Calculations on In<sub>4</sub>AlSb<sub>5</sub> (indium aluminum antimonide) in Cm with PET-OMat-S (machine-learned potential) yield a bulk modulus of 40 GPa.
With PET-OMat-S (machine-learned potential), we obtain for Ta<sub>2</sub>GaGe (tantalum gallium germanide) in P6<sub>3</sub>/mmc a bulk modulus of 141 GPa.
With SevenNet-l3i5 (machine-learned potential), we obtain for the Ta-Re compound Ta<sub>8</sub>Re in I4/mmm a bulk modulus of 216 GPa.
With PET-MAD-S 1.6+D3(BJ) (machine-learned potential), we obtain for Ba<sub>4</sub>SbTe<sub>2</sub>I in I4/mmm a bulk modulus of 28 GPa.